First-principles data

pair of neutral Ne and Se atoms in vacuum, lowest-energy electronic solution found, vs. two non-interacting atoms by scalar-relativistic LDA (remark: not checked against measurements) -> interaction energy (2.8 Å apart) -0.019 eV, interaction energy (3 Å apart) -0.033 eV
gas-phase reaction ZnPh2 → ZnPh + Ph by ωB97M-V//PBE0-D3(BJ) (remark: not checked against measurements) -> bond dissociation enthalpy at 298 K 350.5 kJ/mol, Gibbs energy of reaction at 298 K and 1 bar 295 kJ/mol, Gibbs energy of reaction at 500 K and 1 bar 255 kJ/mol, Gibbs energy of reaction at 700 K and 1 bar 215 kJ/mol
Rh(211) with adsorbed CH3C(O)2CHC(CH3)O by r2SCAN+rVV10//rev-vdW-DF2 (remark: the same calculation in rev-vdW-DF2 missed its lab check; the slab's lower magnetic state isn't used) -> formation energy (against CH4(g), H2O(g) and H2(g)) 4.67 eV
reaction Mo(CH2CHCHCH2)3(g) + 3/2 (CH3)2NNH2(g) → Mo(s) + 3/2 CH3NCH2(g) + 21/4 C2H4(g) + 3/2 HCN(g) by RPBE//rev-vdW-DF2 (remark: this method missed its lab check, putting depositions too far uphill) -> electronic reaction energy 0.76 eV, reaction free energy with each gas at 1 bar (200 °C) -4.53 eV, reaction free energy with each gas at 1 bar (300 °C) -5.52 eV, reaction free energy with each gas at 1 bar (400 °C) -6.51 eV
rutile titanium(IV) oxide [P42/mnm], palladium in an interstitial position (Pd_i) by HSE (remark: a lower state may be missing; less sure for a partly filled d or f shell; a charge may not be stable; the host's gap is unsure; this method missed its lab check) -> transition level above valence band (+4/+3) 1.91 eV, transition level below conduction band (+4/+3) 1.49 eV, transition level above valence band (+3/+2) 2.01 eV, transition level below conduction band (+3/+2) 1.40 eV, transition level above valence band (+2/+1) 2.82 eV, transition level below conduction band (+2/+1) 0.58 eV
Ir(111) surface with a 1/4 ML (2×2) oxygen overlayer in fcc hollow sites, C atom (in CH3; bonded to 3 H, and to Ir of the surface; one of 2 alike) of reacted GaMe3 (split into CH3Ga (on Ir) and 2 × CH3 (on Ir)), coverage 0.98 × 10¹⁴ cm⁻² by r2SCAN on r2SCAN+rVV10 geometries (remark: other products may be lower) -> Bader charge of C (ground state) -0.21 e, Bader charge of C (with the core hole, counting its charge) -1.10 e, adsorbate's gain of Bader electrons with the core hole (which overstates the charge transfer) 0.75
gas-phase reaction Al(CH3)3 + Si(OH)(OSiH3)3 → Al(CH3)2(OH) + Si(CH3)(OSiH3)3, second reactant: a molecular model of a lone silanol; surface modeled: silica by ωB97M-V//ωB97X-D3(BJ) (remark: not checked against measurements) -> activation enthalpy at 298 K (from separated reactants, singlet path) 13.1 kJ/mol
H/Si(001)-(2×1), reaction SiHCl3(g) + H* → SiHCl2* + HCl(g) (exchange with a surface group; the two bonds swap partners) at a surface Si atom, periodic surface cell, 2.36 nm² by RPBE//r2SCAN+rVV10 (remark: not checked against measurements) -> activation barrier (from the adsorbed state) 2.38 eV, transition-state energy (relative to the separated reactants) 2.62 eV, reverse barrier (from the adsorbed products) 1.33 eV, overall barrier (largest rise from any state to a later one, desorption included) 2.62 eV
dissociation of an isolated SiOF molecule into SiF and O⁻ upon capture of a free electron by r2SCAN-D4//ωB97X-D3(BJ) (remark: not checked against measurements) -> thermochemical threshold energy at 0 K 4.41 eV
SiH2F2 adsorbed on Ru/Si-terminated CsCl-type RuSi(110) by detailed balance with unit sticking on r2SCAN+rVV10//rev-vdW-DF2 (remark: the same calculation in rev-vdW-DF2 missed its lab check on binding energies; some starts fell apart, so it may be short-lived) -> log10 of the desorption rate constant in s⁻¹ (200 °C) -3.0, log10 of the desorption rate constant in s⁻¹ (300 °C) 0.4, log10 of the desorption rate constant in s⁻¹ (400 °C) 2.8
initially unpassivated TiN(100) with fluorine adsorbed to an areal density of 22.4 atoms/nm², 0.71 nm^2 surface supercell by r2SCAN+rVV10 (remark: a rebuilt layer, which a real surface needn't reach; from a provisional projection; the slab may be too thin) -> mean ICOHP of the intact back bonds to N before the modification (surface Ti bonded to 1 F of the added atoms) -3.36 eV, mean ICOHP of the intact back bonds to N after the modification (surface Ti bonded to 1 F of the added atoms) -3.49 eV
an adlayer of atomic N on Mo/Si-terminated tetragonal MoSi2(110), 1.25 nm² cell by optB88-vdW//rev-vdW-DF2 (remark: not checked against measurements) -> mean formation energy per adsorbate (0.8 per nm², against N2(g)) -1.38 eV, mean formation energy per adsorbate (2.4 per nm², against N2(g)) -1.28 eV
gas-phase reaction WHBr4 → WBr3 + HBr by CCSD(T)//PBE0-D3(BJ) (remark: not checked against measurements) -> reaction enthalpy at 298 K 136.3 kJ/mol
bare Cu(111), adsorbed product of the step H2 → H* + H* (H2 dissociates at a bond to H), coverage 1.14 per nm² by r2SCAN on r2SCAN+rVV10 geometries (remark: the product may have lower forms) -> work function with the adsorbate 4.86 eV
borazine adsorbed on hydroxylated α-Al2O3(0001), with 15.3 bridging OH per nm², molecularly adsorbed at 0.73 per nm² by rev-vdW-DF2//r2SCAN+rVV10 (remark: not checked against measurements) -> adsorption energy (negative if bound) -0.52 eV
monoclinic (P21/c) ZrO2 with Sr on 6.25% of the cation sites and compensating vacancies on 3.12% of the O sites, clamped to the polar phase's (111) plane at +2% biaxial strain, in its own lowest orientation, one quasi-random Zr30Sr2O62 cell by r2SCAN+rVV10 -> mean Bader charge of Sr 1.59 e, mean Bader charge of Zr 2.67 e, mean Bader charge of O -1.34 e
2×1-reconstructed clean Ge(001), reaction BH3(g) → BH2* + H* (dissociative adsorption) at the two atoms of one dimer (bare Ge and bare Ge), periodic surface cell, 2.56 nm² by HSE06-D3(BJ)//r2SCAN+rVV10 (remark: r2SCAN+rVV10 missed its lab check on barriers; other bonds change too) -> reverse barrier 0.18 eV
Si-terminated Mo3Si(110) with one Si atom in the surface plane replaced by As by r2SCAN+rVV10 on rescaled rev-vdW-DF2 geometries (remark: the same calculation in rev-vdW-DF2 missed its lab check on pure metals) -> substitution energy (As taken from gaseous AsH3 minus 3/2 H2, Si returned to solid Si) -1.40 eV, segregation energy (from the like site 3.2 Å deep, negative if this site is favored) -1.87 eV
gaseous VO2F, name: fluorodioxovanadium by PBE0-D3(BJ)//ωB97X-D3(BJ) (remark: not checked against measurements) -> vertical electron affinity 2.56 eV, adiabatic electron affinity 2.88 eV
niobium cluster (n = 5) on a monolayer WSe2 support, most stable 3D or vertical isomer by r2SCAN+rVV10 (remark: the program warned about an electronic state) -> shortest Nb-Nb distance within the cluster 2.34 Å, shortest distance to a surface Se atom 2.50 Å, net Bader charge on the cluster 1.55 e, net Hirshfeld spin moment on the cluster 0.6 μB, adhesion energy against the free cluster frozen in this shape (positive if bound) 3.83 eV
amorphous mixed oxide of indium, gallium and zinc in the atomic proportions 5:1:6, Ga atom (neighbours O at 1.80, 1.85, 1.91 and 1.93 Å; nearest metal In at 3.02 Å; 1.91 Å from the defect) at an O vacancy (charge +1; the missing O was bonded to 1 In, 1 Ga and 2 Zn; nearest metals Ga at 1.9 Å, In at 2.0 Å, Zn at 2.0 Å, Zn at 2.8 Å and Zn at 2.9 Å) by LAK on r2SCAN geometries (remark: a learned potential made the glass; it may ionize in a larger cell; this form is never the stable one in HSE06) -> net s spin on the atom (in its PAW sphere) 0.006 electrons, net p spin on the atom (in its PAW sphere) 0.013 electrons, net d spin on the atom (in its PAW sphere) 0.010 electrons
amorphous InZnO_x (In/Zn = 1/2), O atom (bonded to 3 In and 1 Zn; to 2 In and 2 Zn without the defect; 2.35 Å from the defect) at an O vacancy (charge +2; the missing O was bonded to 4 In; nearest metals In at 2.4 Å, In at 2.4 Å, In at 2.5 Å, In at 2.7 Å and Zn at 3.0 Å) by r²SCAN (remark: not checked against measurements; a learned potential made the glass; the structure isn't a minimum in HSE06; without the cell's charged background, about 0.2 eV higher per unit of positive charge; with the core hole its sign may differ) -> initial-state O 1s binding-energy shift (relative to its element's mean in the defect-free film) 0.36 eV, initial-state O 1s binding-energy shift (relative to the same atom without the defect) 0.03 eV
aqueous Si(CH2SiH3)(OH)2-CH2SiH3 + OH⁻ reaction (Si-C bond broken, SiC or SiCO cluster model), associative attack at 1 molar etchant, with 3 more water molecules included explicitly by ωB97M-V/C-PCM//B3LYP-D4 (remark: this method missed its lab check; the change with temperature is unreliable) -> log10 of the Eyring rate per bond in s⁻¹ (80 °C, 1 mol/L of etchant) -2.3
the gas-phase reaction CaCp2 → CaCp + Cp by r2SCAN-D4//PBE0-D3(BJ) (remark: not checked against measurements) -> bond dissociation enthalpy at 298 K 382.3 kJ/mol
amorphous mixed oxide of indium, gallium and zinc in the atomic proportions 2:2:1, O atom (bonded to 3 In and 1 Zn; 3.20 Å from the defect) at interstitial H (charge -1; as H on metal; nearest metals Zn at 1.6 Å, In at 2.0 Å, In at 3.3 Å, Ga at 3.4 Å and In at 3.6 Å) by r²SCAN (remark: not checked against measurements; a learned potential made the glass; usually not the lowest form at this charge; includes a lasting rearrangement of the glass; without the cell's charged background, about 0.2 eV higher per unit of positive charge; with the core hole its sign may differ) -> initial-state O 1s binding-energy shift (relative to its element's mean in the defect-free film) -0.01 eV, initial-state O 1s binding-energy shift (relative to the same atom without the defect) -0.08 eV
unimolecular gas-phase decomposition of CoF2(NH2) to CoF2 + NH2 by ωB97M-V//ωB97X-D3(BJ) (remark: not checked against measurements) -> bond dissociation energy at 0 K 1.51 eV
+2 charged peroxide defect (self-trapped holes) in amorphous indium gallium zinc oxide (In:Ga:Zn = 2:1:2), on atoms within a few Å of an O site at the top of the valence band, originally bonded to Zn at 1.97 Å, Zn at 2.01 Å, In at 2.12 Å, In at 2.15 Å, Fermi level at the conduction band minimum, against the perfect film by HSE (remark: a learned potential made the glass; not checked against measurements, and a related check on crystals missed; one site in one model) -> formation energy (charge +2) 3.65 eV
a-HfO2 with a surface OH coverage of 6.7 per nm², reaction [C2H3O2]* + HfCp2Me2 → Me* + [C2H3O2]Hf(C5H5)2Me* (HfCp2Me2 = bis(cyclopentadienyl)dimethylhafnium) at a full inhibitor layer of acetic acid (bound by AcOH + OH* → C2H3O2* + H2O; 6.7 per nm²), simulation cell cross-section 1.19 nm² by rev-vdW-DF2//r2SCAN+rVV10 (remark: not checked against measurements; from a constrained structure, not a true saddle; one patch of a glass that a learned potential made) -> transition-state energy (relative to the separated reactants) 1.16 eV, activation barrier (from the adsorbed state) 1.87 eV
ZrO2(-111) (monoclinic, fluorinated surface, 18.0 F/nm²), ligand transfer F* + BCl3 → Cl* + BFCl2, which hands Cl to a top Zr atom (originally bonded to 5 F and 3 O), 1.33 nm^2 surface supercell by ωB97M-V//r2SCAN+rVV10 (remark: not checked against measurements; the starting site has a lower form; the surface is metastable, as it has a lower form) -> adsorption energy before reaction (negative if bound) -0.48 eV, reaction energy (from the separated reactants to the separated products) -0.22 eV, reaction energy (from the separated reactants to the adsorbed products, before desorption) -0.14 eV
LiLuSn [P63mc], r2SCAN-relaxed structure by LAK + Boltzmann transport with a constant mean free path (remark: not checked against measurements) -> transverse orbital magnetoresistance Δρ/ρ (averaged over three axes, with field times mean free path at 100 T nm) 12 %, transverse orbital magnetoresistance Δρ/ρ (averaged over three axes, with field times mean free path at 1000 T nm) 270 %, longitudinal orbital magnetoresistance Δρ/ρ (averaged over three axes, with field times mean free path at 100 T nm) 5.4 %, longitudinal orbital magnetoresistance Δρ/ρ (averaged over three axes, with field times mean free path at 1000 T nm) 54 %
second transition state in the aqueous oxidation of the Si-Ge bond of Si(GeH3)2(OH)-GeH3 (a cluster model of SiGe) by H2O2, 3 further explicit waters, etchant at 1 mol/L, multistep oxidation; at this point: H transfer by B3LYP-D4/C-PCM -> Si-Ge distance (bond to the leaving group) 2.423 Å, magnitude of the imaginary frequency 495 cm-1
a-SiO2 with a surface OH coverage of 4.1 per nm², reaction O-H* + HfCp(OMe)3 → O-Hf(C5H5)(OMe)2* + MeOH (HfCp(OMe)3 = (cyclopentadienyl)trimethoxohafnium) at a full inhibitor layer of acetic acid (bound by AcOH + OH* → C2H3O2* + H2O; 3.4 per nm²), less one molecule per cell,, simulation cell cross-section 1.45 nm² by ωB97M-V//r2SCAN+rVV10 (remark: not checked against measurements; one patch of a glass that a learned potential made; the slab has a lower form) -> transition-state energy (relative to the separated reactants) -0.64 eV, activation barrier (from the adsorbed state) 0.65 eV, shift of the transition-state energy by the inhibitor (inhibited less uninhibited surface, each at its best site) 0.44 eV, reaction energy (from the separated reactants to the adsorbed products) -1.40 eV, reaction energy (from the separated reactants to the separated products) -0.79 eV